Simulation summary

## P6/mmm ZrB2(11-20) on P63mc GaN(11-20), fit 3
r2SCAN+rVV10 results
smallest cross-interface atomic separation: 1.55 angstrom
interface dipole: 0.166 eV

## trigonal HfTe2(0001) on top of cubic Na2Te(111)
r2SCAN+rVV10 results
smallest cross-interface atomic separation: 3.15 angstrom
interface dipole: 0.539 eV

## hexagonal Ti(10-10) on top of cubic CoO(100)
r2SCAN+rVV10 results
smallest cross-interface atomic separation: 1.86 angstrom

## rhombohedral SrSn2As2(0001) on top of rhombohedral BaGeF6(11-20)
r2SCAN+rVV10 results
smallest cross-interface atomic separation: 3.00 angstrom
interface dipole: 0.0439 eV